Relaxed structures from a DFT study of interstitial H at the (011) twin boundary in monoclinic HfO2

They can include metastable forms and reference structures, such as a clean host or a free molecule. Learned potentials proposed many of the starting structures, and made any amorphous part.

A periodic cell (1 H, 108 Hf and 216 O atoms, charge +1), relaxed in r2SCAN:
325
Lattice="9.3556 -7.3571 0 5.9847 7.3571 0 -0.0218 0.1695 32.8333" pbc="T T T"
O 6.667 -4.268 0.149
O 11.779 -4.269 0.15
O 7.538 3.089 0.15
O 4.462 -0.773 0.275
O 9.575 -0.773 0.275
O 14.689 -0.773 0.275
Hf 3.451 1.225 0.298
Hf 8.564 1.225 0.298
Hf 13.678 1.225 0.298
O 9.164 -4.49 0.361
Hf 8.367 -2.568 0.371
O 4.921 2.867 0.361
O 10.035 2.867 0.361
Hf 4.124 4.789 0.371
Hf 9.237 4.789 0.371
O 1.576 0.786 0.924
O 6.689 0.786 0.923
O 11.803 0.786 0.923
O 7.238 -1.79 1.81
O 12.351 -1.791 1.81
O 8.109 5.566 1.811
O 8.56 -6.239 2.124
O 4.502 -2.727 2.148
O 9.616 -2.727 2.148
O 4.317 1.118 2.124
O 9.431 1.118 2.124
O 5.374 4.63 2.148
Hf 10.308 -4.835 2.161
Hf 6.065 2.522 2.161
Hf 11.179 2.522 2.162
Hf 5.615 -0.698 2.348
Hf 10.728 -0.698 2.348
Hf 6.486 6.659 2.349
O 6.922 -4.254 3.015
O 2.679 3.103 3.016
O 7.792 3.103 3.016
O 1.485 0.796 3.388
O 6.598 0.796 3.388
O 11.712 0.797 3.388
Hf 8.069 -2.618 3.657
Hf 13.182 -2.618 3.657
Hf 8.94 4.739 3.658
O 3.995 -0.692 3.9
O 9.109 -0.691 3.898
O 14.222 -0.691 3.899
Hf 3.351 1.341 4.045
Hf 8.464 1.341 4.045
Hf 13.578 1.341 4.045
O 9.205 -4.474 4.066
O 4.963 2.884 4.066
O 10.076 2.884 4.066
O 6.295 -1.73 4.17
O 11.409 -1.729 4.171
O 7.166 5.627 4.173
O 2.276 2.101 5.617
O 7.39 2.101 5.617
O 12.503 2.1 5.616
O 3.586 -2.557 5.698
O 8.702 -2.555 5.695
Hf 10.303 -1.065 5.75
O 4.458 4.801 5.697
Hf 5.19 -1.067 5.75
Hf 6.061 6.291 5.752
O 8.765 -6.386 5.854
O 4.524 0.972 5.853
O 9.637 0.971 5.851
Hf 9.843 -4.427 6.113
Hf 5.6 2.929 6.113
Hf 10.714 2.931 6.114
O 5.877 -2.832 6.729
O 10.988 -2.832 6.731
O 1.813 -0.475 6.675
O 6.931 -0.476 6.67
O 12.04 -0.476 6.678
O 6.743 4.526 6.736
Hf 2.954 1.094 7.357
Hf 8.067 1.093 7.356
Hf 13.178 1.096 7.356
O 8.279 -4.318 7.617
Hf 7.642 -2.274 7.617
Hf 12.751 -2.276 7.618
O 4.038 3.039 7.618
O 9.146 3.035 7.616
Hf 8.507 5.082 7.621
O 4.09 -0.789 7.742
O 9.209 -0.786 7.745
O 14.316 -0.789 7.747
O 10.553 -5.369 7.928
O 6.308 1.982 7.926
O 11.419 1.984 7.924
O 11.604 -1.656 9.215
O 6.493 -1.641 9.199
O 7.366 5.724 9.21
O 3.594 1.142 9.395
O 8.712 1.133 9.399
O 13.829 1.141 9.394
Hf 9.41 -4.733 9.486
O 3.651 -2.691 9.517
O 8.779 -2.685 9.521
Hf 5.168 2.618 9.487
Hf 10.27 2.619 9.485
O 4.526 4.669 9.524
Hf 4.731 -0.749 9.756
Hf 9.857 -0.744 9.763
Hf 5.609 6.606 9.763
O 6.056 -4.174 10.379
O 11.161 -4.174 10.414
O 6.93 3.179 10.4
O 0.758 0.823 10.466
O 5.874 0.823 10.453
O 11.004 0.828 10.451
Hf 7.184 -2.59 10.981
Hf 12.322 -2.609 10.99
Hf 8.077 4.773 11.006
O 3.166 -0.626 11.28
O 8.253 -0.643 11.271
O 13.367 -0.614 11.314
Hf 12.754 1.445 11.339
O 8.353 -4.442 11.435
Hf 2.504 1.404 11.366
Hf 7.608 1.419 11.359
O 4.104 2.904 11.438
O 9.219 2.9 11.437
O 5.411 -1.754 11.511
O 6.278 5.598 11.513
O 10.557 -1.689 11.565
H 11.703 -0.631 12.763
O 10.763 -5.28 12.964
O 6.513 2.072 12.96
O 11.648 2.067 12.956
O 7.82 -2.553 13.063
O 12.945 -2.532 13.073
Hf 4.342 -1.003 13.075
Hf 9.295 -1.043 13.069
O 8.72 4.817 13.065
Hf 5.242 6.36 13.088
O 3.704 1.036 13.236
O 8.81 1.011 13.225
O 13.94 1.043 13.246
Hf 8.997 -4.4 13.464
Hf 4.742 2.962 13.462
Hf 9.865 2.953 13.456
O 1.117 -0.454 13.734
O 11.36 -0.45 13.652
O 6.214 -0.464 13.752
O 5.017 -2.77 14.101
O 10.125 -2.743 14.106
O 5.892 4.602 14.115
Hf 2.092 1.036 14.78
Hf 7.189 1.044 14.783
Hf 12.383 1.116 14.826
O 7.435 -4.293 14.997
Hf 6.702 -2.17 15.021
Hf 11.867 -2.225 14.993
O 3.389 -0.779 15.01
O 8.471 -0.786 15.012
O 13.594 -0.775 15.006
O 3.193 3.071 14.993
O 8.315 3.062 14.973
Hf 7.632 5.17 14.965
O 9.821 -5.223 15.316
O 5.571 2.139 15.314
O 10.702 2.131 15.309
O 11.206 -0.436 16.054
O 1.015 -0.444 16.191
O 6.123 -0.411 16.213
Hf 9.557 2.896 16.749
Hf 8.718 -4.437 16.766
O 7.925 -2.522 16.779
O 13.02 -2.522 16.781
Hf 4.248 -0.87 16.842
Hf 9.384 -0.887 16.832
Hf 14.49 -0.889 16.832
O 8.37 1.111 16.843
O 13.464 1.123 16.835
Hf 4.458 2.908 16.766
O 8.784 4.826 16.773
O 5.325 -2.724 16.922
O 10.435 -2.741 16.946
O 3.245 1.114 16.852
O 6.162 4.61 16.97
O 9.84 -5.251 18.23
O 5.596 2.102 18.227
O 10.72 2.119 18.217
Hf 6.671 -2.378 18.515
Hf 11.796 -2.386 18.533
Hf 7.539 4.972 18.516
O 7.444 -4.35 18.643
O 3.075 -0.865 18.592
O 8.189 -0.863 18.586
O 13.303 -0.851 18.587
O 3.2 3.002 18.647
O 8.309 3.002 18.639
Hf 7.221 1.031 18.748
Hf 2.109 1.034 18.758
Hf 12.339 1.051 18.763
O 5.694 -0.554 18.942
O 10.795 -0.549 18.872
O 6.566 6.806 18.937
O 5.084 -2.933 19.716
O 10.199 -2.925 19.72
O 5.956 4.425 19.732
Hf 8.988 -4.498 20.109
Hf 4.749 2.85 20.106
Hf 9.853 2.856 20.098
O 3.636 0.962 20.305
O 8.753 0.965 20.295
O 13.866 0.971 20.308
Hf 4.26 -1.09 20.414
Hf 9.371 -1.082 20.403
Hf 5.134 6.272 20.413
O 7.82 -2.528 20.507
O 12.926 -2.525 20.503
O 8.688 4.821 20.507
O 10.617 -5.669 20.607
O 6.376 1.68 20.603
O 11.481 1.673 20.603
O 5.561 -1.433 21.925
O 10.678 -1.422 21.915
O 6.435 5.931 21.925
O 8.311 -4.493 22.107
O 4.069 2.865 22.104
O 9.183 2.859 22.103
Hf 2.5 1.403 22.207
Hf 7.612 1.402 22.204
Hf 12.726 1.403 22.208
O 3.175 -0.615 22.298
O 8.29 -0.613 22.291
O 13.404 -0.613 22.296
Hf 7.173 -2.57 22.523
Hf 12.285 -2.568 22.522
Hf 8.044 4.785 22.523
O 5.927 -4.119 22.908
O 11.041 -4.117 22.911
O 6.799 3.238 22.91
O 0.858 0.866 23.32
O 5.971 0.864 23.318
O 11.086 0.864 23.321
Hf 4.741 -0.684 23.762
Hf 9.853 -0.683 23.759
Hf 5.613 6.674 23.762
O 3.634 -2.642 23.974
O 8.749 -2.639 23.973
O 4.505 4.717 23.973
Hf 9.414 -4.666 24.07
Hf 5.171 2.691 24.069
Hf 10.284 2.69 24.068
O 3.608 1.235 24.166
O 8.721 1.233 24.165
O 13.834 1.235 24.166
O 6.38 -1.788 24.336
O 11.492 -1.787 24.333
O 7.25 5.568 24.336
O 10.663 -5.057 25.613
O 6.42 2.3 25.612
O 11.534 2.301 25.612
O 4.073 -0.718 25.78
O 9.187 -0.717 25.779
O 14.3 -0.718 25.78
Hf 7.626 -2.177 25.898
Hf 12.738 -2.177 25.897
Hf 8.496 5.179 25.898
O 8.294 -4.204 25.975
O 4.052 3.153 25.976
O 9.165 3.152 25.976
Hf 2.941 1.193 26.202
Hf 8.055 1.193 26.201
Hf 13.167 1.194 26.201
O 1.709 -0.353 26.632
O 6.823 -0.353 26.632
O 11.936 -0.353 26.631
O 5.994 -2.726 27.038
O 11.106 -2.725 27.037
O 6.864 4.631 27.039
Hf 9.865 -4.275 27.441
Hf 5.623 3.082 27.441
Hf 10.736 3.082 27.441
O 8.751 -6.233 27.654
O 4.509 1.124 27.654
O 9.623 1.124 27.654
O 3.612 -2.345 27.845
O 8.725 -2.345 27.845
Hf 5.185 -0.891 27.764
Hf 10.299 -0.89 27.764
O 4.482 5.012 27.845
Hf 6.056 6.466 27.764
O 2.124 1.941 28.022
O 7.237 1.941 28.021
O 12.35 1.941 28.021
O 6.424 -1.175 29.348
O 11.537 -1.176 29.348
O 7.295 6.182 29.348
O 9.22 -4.312 29.443
O 4.978 3.045 29.442
O 10.092 3.045 29.443
Hf 7.664 -5.757 29.551
Hf 3.422 1.6 29.552
Hf 8.536 1.6 29.551
O 4.05 -0.452 29.653
O 9.164 -0.452 29.653
O 14.277 -0.452 29.653
Hf 8.052 -2.345 29.863
Hf 13.165 -2.345 29.862
Hf 8.923 5.012 29.863
O 6.835 -3.913 30.22
O 11.948 -3.913 30.221
O 7.706 3.444 30.22
O 1.977 1.062 31.003
O 7.091 1.063 31.003
O 12.204 1.062 31.002
Hf 5.575 -0.522 31.213
Hf 10.688 -0.521 31.213
Hf 6.446 6.836 31.213
O 4.486 -2.498 31.315
O 9.6 -2.499 31.315
O 5.358 4.859 31.315
O 8.84 -5.977 31.369
O 4.598 1.381 31.369
O 9.711 1.381 31.369
Hf 10.375 -4.465 31.452
Hf 6.133 2.892 31.452
Hf 11.246 2.892 31.452
O 7.204 -1.591 31.728
O 12.318 -1.591 31.728
O 8.075 5.766 31.728

A periodic cell (108 Hf and 216 O atoms), relaxed in r2SCAN:
324
Lattice="9.3556 -7.3571 0 5.9847 7.3571 0 -0.0218 0.1695 32.8333" pbc="T T T"
O 6.682 -4.265 0.137
O 11.796 -4.265 0.137
O 7.554 3.092 0.137
O 4.466 -0.775 0.273
O 9.58 -0.775 0.273
O 14.693 -0.775 0.273
Hf 3.458 1.226 0.302
Hf 8.571 1.226 0.302
Hf 13.685 1.226 0.302
O 9.176 -4.491 0.365
Hf 8.369 -2.572 0.37
O 4.934 2.866 0.365
O 10.047 2.866 0.365
Hf 4.127 4.785 0.37
Hf 9.24 4.785 0.37
O 1.583 0.792 0.922
O 6.696 0.792 0.922
O 11.81 0.792 0.922
O 7.242 -1.791 1.807
O 12.355 -1.791 1.807
O 8.113 5.567 1.807
O 8.566 -6.243 2.125
O 4.506 -2.728 2.148
O 9.619 -2.728 2.148
O 4.324 1.114 2.125
O 9.437 1.114 2.125
O 5.377 4.629 2.148
Hf 10.309 -4.836 2.17
Hf 6.067 2.521 2.17
Hf 11.181 2.521 2.17
Hf 5.619 -0.701 2.352
Hf 10.732 -0.701 2.352
Hf 6.49 6.656 2.352
O 6.929 -4.258 3.009
O 2.687 3.099 3.009
O 7.8 3.099 3.009
O 1.49 0.792 3.388
O 6.604 0.792 3.388
O 11.717 0.792 3.388
Hf 8.074 -2.619 3.661
Hf 13.187 -2.619 3.661
Hf 8.945 4.738 3.661
O 3.999 -0.694 3.898
O 9.113 -0.694 3.898
O 14.226 -0.694 3.898
Hf 3.357 1.339 4.049
Hf 8.47 1.339 4.049
Hf 13.584 1.339 4.049
O 9.21 -4.477 4.062
O 4.968 2.88 4.062
O 10.082 2.88 4.062
O 6.298 -1.735 4.167
O 11.411 -1.735 4.167
O 7.169 5.622 4.167
O 2.283 2.103 5.612
O 7.397 2.103 5.612
O 12.51 2.103 5.612
O 3.594 -2.561 5.691
O 8.708 -2.561 5.691
O 4.465 4.797 5.691
O 8.772 -6.387 5.848
Hf 5.196 -1.067 5.757
Hf 10.309 -1.067 5.757
O 4.529 0.97 5.849
O 9.643 0.97 5.849
Hf 6.067 6.29 5.757
Hf 9.849 -4.428 6.118
Hf 5.607 2.929 6.118
Hf 10.721 2.929 6.118
O 5.88 -2.833 6.732
O 10.994 -2.833 6.731
O 1.824 -0.477 6.665
O 6.937 -0.477 6.665
O 12.051 -0.477 6.665
O 6.751 4.524 6.731
Hf 2.961 1.095 7.361
Hf 8.074 1.095 7.361
Hf 13.187 1.095 7.361
O 8.283 -4.322 7.611
Hf 7.646 -2.277 7.625
Hf 12.76 -2.277 7.625
O 4.041 3.036 7.611
O 9.155 3.036 7.611
Hf 8.517 5.08 7.625
O 4.1 -0.792 7.735
O 9.213 -0.792 7.735
O 14.327 -0.792 7.735
O 10.555 -5.376 7.92
O 6.312 1.981 7.92
O 11.426 1.981 7.92
O 6.508 -1.636 9.201
O 11.621 -1.636 9.201
O 7.379 5.721 9.201
O 3.607 1.137 9.386
O 8.72 1.137 9.386
O 13.833 1.137 9.386
Hf 9.416 -4.735 9.496
O 3.665 -2.691 9.51
O 8.779 -2.691 9.51
Hf 5.174 2.622 9.496
Hf 10.287 2.622 9.496
O 4.536 4.667 9.51
Hf 9.859 -0.75 9.76
Hf 4.746 -0.75 9.76
Hf 5.617 6.607 9.76
O 6.069 -4.179 10.39
O 11.182 -4.179 10.39
O 6.94 3.178 10.39
O 0.769 0.822 10.456
O 5.883 0.822 10.455
O 10.996 0.822 10.456
Hf 7.213 -2.584 11.002
Hf 12.326 -2.584 11.002
Hf 8.084 4.773 11.002
O 3.177 -0.625 11.272
O 8.291 -0.625 11.273
O 13.404 -0.625 11.273
O 8.355 -4.452 11.43
Hf 2.51 1.412 11.364
Hf 7.624 1.412 11.364
Hf 12.738 1.412 11.364
O 4.112 2.905 11.43
O 9.226 2.905 11.43
O 5.424 -1.757 11.509
O 10.537 -1.758 11.509
O 6.295 5.6 11.509
O 10.764 -5.278 12.953
O 6.522 2.079 12.954
O 11.635 2.079 12.954
O 7.851 -2.535 13.059
O 12.965 -2.535 13.059
Hf 4.35 -0.994 13.072
Hf 9.463 -0.994 13.072
O 8.723 4.822 13.059
Hf 5.221 6.363 13.072
O 3.707 1.039 13.224
O 8.82 1.039 13.224
O 13.933 1.039 13.223
Hf 8.988 -4.393 13.46
Hf 4.746 2.963 13.46
Hf 9.859 2.964 13.46
O 1.102 -0.448 13.734
O 6.216 -0.448 13.734
O 11.33 -0.448 13.733
O 5.02 -2.755 14.111
O 10.134 -2.754 14.111
O 5.891 4.602 14.111
Hf 2.087 1.046 14.77
Hf 7.201 1.046 14.77
Hf 12.314 1.046 14.769
O 7.443 -4.285 14.973
Hf 6.753 -2.177 14.951
Hf 11.866 -2.177 14.951
O 3.383 -0.77 14.996
O 8.496 -0.77 14.996
O 13.609 -0.769 14.996
O 3.2 3.072 14.973
O 8.314 3.073 14.973
Hf 7.624 5.181 14.951
O 9.82 -5.221 15.314
O 5.578 2.135 15.314
O 10.691 2.136 15.314
O 1.009 -0.446 16.2
O 6.123 -0.447 16.2
O 11.236 -0.446 16.198
Hf 8.693 -4.44 16.751
O 7.885 -2.522 16.757
O 12.998 -2.522 16.757
Hf 4.249 -0.882 16.82
Hf 9.363 -0.881 16.821
Hf 14.475 -0.881 16.82
O 3.239 1.119 16.847
O 8.352 1.119 16.848
O 13.466 1.119 16.848
Hf 4.451 2.916 16.751
Hf 9.564 2.917 16.751
O 8.756 4.836 16.757
O 5.265 -2.748 16.985
O 10.378 -2.747 16.984
O 6.137 4.61 16.985
O 9.832 -5.254 18.226
O 5.589 2.103 18.227
O 10.703 2.103 18.226
Hf 6.66 -2.377 18.504
Hf 11.774 -2.377 18.504
Hf 7.531 4.98 18.504
O 7.438 -4.343 18.64
O 3.085 -0.867 18.584
O 8.198 -0.867 18.585
O 13.311 -0.867 18.584
O 3.195 3.014 18.64
O 8.309 3.015 18.64
Hf 2.106 1.035 18.742
Hf 7.22 1.035 18.742
Hf 12.333 1.035 18.742
O 5.707 -0.548 18.959
O 10.82 -0.548 18.957
O 6.578 6.809 18.958
O 5.089 -2.931 19.738
O 10.202 -2.931 19.738
O 5.96 4.426 19.738
Hf 8.985 -4.498 20.094
Hf 4.743 2.859 20.093
Hf 9.856 2.859 20.093
O 3.632 0.966 20.301
O 8.745 0.965 20.301
O 13.858 0.965 20.301
Hf 4.259 -1.086 20.406
Hf 9.372 -1.087 20.406
Hf 5.13 6.271 20.406
O 7.815 -2.53 20.511
O 12.929 -2.53 20.511
O 8.687 4.827 20.511
O 10.615 -5.665 20.606
O 6.373 1.692 20.606
O 11.486 1.692 20.605
O 5.558 -1.428 21.932
O 10.672 -1.428 21.932
O 6.429 5.929 21.932
O 8.312 -4.497 22.107
O 4.07 2.86 22.107
O 9.183 2.86 22.107
Hf 2.497 1.405 22.194
Hf 7.611 1.405 22.194
Hf 12.724 1.405 22.194
O 3.174 -0.61 22.299
O 8.287 -0.61 22.299
O 13.4 -0.61 22.299
Hf 7.172 -2.568 22.517
Hf 12.285 -2.568 22.517
Hf 8.043 4.789 22.517
O 5.931 -4.118 22.917
O 11.045 -4.117 22.917
O 6.803 3.24 22.917
O 0.858 0.866 23.319
O 5.971 0.866 23.319
O 11.085 0.866 23.319
Hf 4.741 -0.68 23.757
Hf 9.854 -0.68 23.757
Hf 5.612 6.677 23.757
O 3.632 -2.64 23.976
O 8.746 -2.64 23.976
O 4.503 4.717 23.976
Hf 9.412 -4.667 24.062
Hf 5.17 2.691 24.062
Hf 10.284 2.691 24.062
O 3.609 1.233 24.171
O 8.722 1.233 24.171
O 13.836 1.233 24.171
O 6.379 -1.784 24.339
O 11.492 -1.784 24.339
O 7.25 5.573 24.339
O 10.659 -5.059 25.615
O 6.417 2.298 25.615
O 11.531 2.298 25.615
O 4.074 -0.72 25.784
O 9.187 -0.72 25.784
O 14.301 -0.719 25.784
Hf 7.626 -2.177 25.892
Hf 12.739 -2.177 25.892
Hf 8.497 5.18 25.892
O 8.293 -4.204 25.978
O 4.05 3.154 25.978
O 9.164 3.154 25.978
Hf 2.942 1.194 26.198
Hf 8.055 1.194 26.197
Hf 13.169 1.194 26.197
O 1.711 -0.353 26.635
O 6.825 -0.353 26.636
O 11.938 -0.353 26.635
O 5.994 -2.726 27.038
O 11.107 -2.726 27.037
O 6.865 4.631 27.037
Hf 9.866 -4.275 27.438
Hf 5.624 3.082 27.438
Hf 10.737 3.082 27.438
O 8.751 -6.233 27.655
O 4.509 1.124 27.655
O 9.623 1.124 27.655
O 3.613 -2.346 27.847
O 8.726 -2.346 27.847
Hf 5.185 -0.892 27.761
Hf 10.299 -0.892 27.761
O 4.484 5.011 27.847
Hf 6.057 6.466 27.761
O 2.125 1.942 28.022
O 7.238 1.942 28.022
O 12.352 1.942 28.022
O 6.423 -1.179 29.348
O 11.537 -1.179 29.348
O 7.295 6.178 29.348
O 9.223 -4.314 29.443
O 4.981 3.044 29.443
O 10.094 3.043 29.443
Hf 7.666 -5.757 29.548
Hf 3.424 1.6 29.548
Hf 8.537 1.6 29.548
O 4.052 -0.452 29.653
O 9.165 -0.452 29.653
O 14.278 -0.452 29.653
Hf 8.054 -2.346 29.861
Hf 13.167 -2.346 29.861
Hf 8.925 5.011 29.861
O 6.836 -3.913 30.216
O 11.949 -3.913 30.216
O 7.707 3.444 30.216
O 1.975 1.061 30.995
O 7.089 1.061 30.995
O 12.202 1.061 30.995
Hf 5.577 -0.522 31.212
Hf 10.69 -0.522 31.212
Hf 6.448 6.836 31.211
O 4.488 -2.501 31.315
O 9.601 -2.501 31.315
O 5.359 4.856 31.315
O 8.84 -5.976 31.37
O 4.598 1.381 31.37
O 9.711 1.381 31.37
Hf 10.379 -4.467 31.451
Hf 6.137 2.891 31.451
Hf 11.251 2.891 31.451
O 7.207 -1.589 31.728
O 12.321 -1.589 31.728
O 8.079 5.768 31.728
